First-principles data

| formula | space group | case | theory | computed electronic band gap [eV] |
|---|---|---|---|---|
| orthorhombic GaInCa₃ (001) surface | Cmcm | 5.3 Å thick film | HSE06 | 0.00 |